Computed values

MnCoNi2 in Pmmm, +1.5% biaxial strain in the (001) plane, other dimensions held / PBEsol / density of electronic states g(E) within roughly 0.4 eV on either side of the Fermi level 1.277 states/eV per atom / maximum local spin moment 2.959 μB / total energy per atom referenced to zero strain 7.013 meV per atom / half-trace of the in-plane stress tensor (compression negative) 6.905 GPa
CoMo2Ti in Imm2, all spins aligned parallel / PBEsol / density of electronic states g(E) within roughly 0.4 eV on either side of the Fermi level 1.026 states/eV per atom / near-E_F spin polarization -6.35 % / maximum local spin moment 1.029 μB
Pb4Mg3S7 in R-3m / PBEsol / density of electronic states g(E) within roughly 0.4 eV on either side of the Fermi level 0.044 states/eV per atom
Ga2B4N5P in P3m1, on the lattice of Al2B4N5P / rev-vdW-DF2 (remark: doubtful) / density of electronic states g(E) within roughly 0.4 eV on either side of the Fermi level 0.204 states/eV per atom
AlIr2Pt3 in Cmmm / HSE06 / density of electronic states g(E) within roughly 0.4 eV on either side of the Fermi level 0.727 states/eV per atom
In3Al9N2 in P-3m1 / HISS / density of electronic states g(E) within roughly 0.4 eV on either side of the Fermi level 0.282 states/eV per atom
Cd2SnPb3Te6 in P3m1 / PBEsol / density of electronic states g(E) within roughly 0.4 eV on either side of the Fermi level 0.145 states/eV per atom
ZnCo3Mn5Ta3 in P3m1 / HSE12s / density of electronic states g(E) within roughly 0.4 eV on either side of the Fermi level 0.443 states/eV per atom / near-E_F spin polarization -0.27 % / maximum local spin moment 3.729 μB
Cu4Y2As5 in I4/mmm, +1.6% [110] uniaxial strain / MS-PBEl / density of electronic states g(E) within roughly 0.4 eV on either side of the Fermi level 0.297 states/eV per atom
GePb8C3 in P3m1 / mBEEF / density of electronic states g(E) within roughly 0.4 eV on either side of the Fermi level 0.428 states/eV per atom
Al3Sc2SiGe in P-1, (001) biaxial strain, ε_∥ = +4.5%, ε_⊥ = 0 / r2SCAN / density of electronic states g(E) within roughly 0.4 eV on either side of the Fermi level 0.317 states/eV per atom / total energy per atom referenced to zero strain 46.04 meV per atom / half-trace of the in-plane stress tensor (compression negative) 8.339 GPa
TaMnIr2 in Pmmm, at 6 GPa / PBEsol (remark: not the ground state) / density of electronic states g(E) within roughly 0.4 eV on either side of the Fermi level 0.820 states/eV per atom / maximum local spin moment 1.892 μB
C4N5S3 in P-1, +2% [010] uniaxial strain / LDA / density of electronic states g(E) within roughly 0.4 eV on either side of the Fermi level 0.184 states/eV per atom
Sn3Pd2Ni6Sb in Pmm2, [001] axis strained by +1%, remaining dimensions unchanged / r2SCAN / density of electronic states g(E) within roughly 0.4 eV on either side of the Fermi level 0.625 states/eV per atom / total energy per atom referenced to zero strain 1.094 meV per atom / uniaxial tensile stress (negative in compression) 2.114 GPa
NiSb4Te7 in P-3m1 / optPBE-vdW (remark: doubtful: the average over energy may be far from the value at the Fermi level itself, and can even change the other way) / density of electronic states g(E) within roughly 0.4 eV on either side of the Fermi level 0.469 states/eV per atom
W5NbMo2 in Cmmm / HSE06 / density of electronic states g(E) within roughly 0.4 eV on either side of the Fermi level 0.349 states/eV per atom
SnFeLaN in P4/nmm, ↑↓↑↓ spin stacking of (100) planes / r2SCAN / density of electronic states g(E) within roughly 0.4 eV on either side of the Fermi level 0.464 states/eV per atom / maximum local spin moment 2.653 μB / energy difference E − E(FM start) 265.9 meV per Fe atom
Cu2CaO3 in Pmmn, ε_biax = +0.5% in the (001) plane / r2SCAN+D3(BJ)-ATM / density of electronic states g(E) within roughly 0.4 eV on either side of the Fermi level 0.279 states/eV per atom / total energy per atom referenced to zero strain 0.401 meV per atom / half-trace of the in-plane stress tensor (compression negative) 1.014 GPa
Mn16SnGe in C2/m / PBEsol (remark: doubtful: the average over energy may be far from the value at the Fermi level itself, and can even change the other way) / density of electronic states g(E) within roughly 0.4 eV on either side of the Fermi level 1.206 states/eV per atom
Fe2La3N6 in I4/mmm / PBEsol / density of electronic states g(E) within roughly 0.4 eV on either side of the Fermi level 0.525 states/eV per atom / near-E_F spin polarization -28.05 % / maximum local spin moment 1.812 μB
TiNbCu4Al2 in P4/mmm / SCAN+rVV10 / density of electronic states g(E) within roughly 0.4 eV on either side of the Fermi level 0.495 states/eV per atom / near-E_F spin polarization 3.99 % / maximum local spin moment 0.696 μB
Ag2ScO4 in I41/a, (001) biaxial strain, ε_∥ = +2%, ε_⊥ = 0 / PBEsol (remark: doubtful: the average over energy may be far from the value at the Fermi level itself, and can even change the other way) / density of electronic states g(E) within roughly 0.4 eV on either side of the Fermi level 0.515 states/eV per atom
Rh2V3 in C2/c / PBEsol / density of electronic states g(E) within roughly 0.4 eV on either side of the Fermi level 1.214 states/eV per atom / maximum zone-centre phonon frequency ω_max of the modelled cell 306.2 cm⁻¹
Bi2SbSe4 in Imma, with the lattice vectors of Bi2SbTe4 / HSE06 / density of electronic states g(E) within roughly 0.4 eV on either side of the Fermi level 0.381 states/eV per atom
SnGePb4 in P-3m1, external pressure of 3 GPa / HSE06 / density of electronic states g(E) within roughly 0.4 eV on either side of the Fermi level 0.180 states/eV per atom
CrAu2 in I4/mmm, -1.2% uniaxial strain along [001] / LDA (VWN) / density of electronic states g(E) within roughly 0.4 eV on either side of the Fermi level 0.728 states/eV per atom / maximum local spin moment 3.261 μB
Bi2NiSr3O9 in P-3m1 / PBEsol / density of electronic states g(E) within roughly 0.4 eV on either side of the Fermi level 0.199 states/eV per atom
Al2B5N4As3 in Imm2, with the lattice vectors of Al2B5N4P3 / r2SCAN / density of electronic states g(E) within roughly 0.4 eV on either side of the Fermi level 0.170 states/eV per atom
VCsAs2Se7 in C2 / PBEsol / density of electronic states g(E) within roughly 0.4 eV on either side of the Fermi level 0.287 states/eV per atom
Ag4Mg6Ba in P-6m2, +2.25% shear deformation between [11-20] and [0001] / PBEsol / density of electronic states g(E) within roughly 0.4 eV on either side of the Fermi level 0.541 states/eV per atom / total energy per atom referenced to zero strain 0.489 meV per atom / shearing stress 0.346 GPa
NbNi2Al8 in Immm, +4.5% biaxial strain in the (100) plane / r2SCAN+rVV10 (remark: doubtful: the average over energy may be far from the value at the Fermi level itself, and can even change the other way) / density of electronic states g(E) within roughly 0.4 eV on either side of the Fermi level 0.300 states/eV per atom
V5S4Se6 in P3m1, -3.6% uniaxial strain along [1-100], other dimensions held / r2SCAN+D3(BJ) / density of electronic states g(E) within roughly 0.4 eV on either side of the Fermi level 0.606 states/eV per atom / total energy per atom referenced to zero strain 13.41 meV per atom / uniaxial tensile stress (negative in compression) -6.598 GPa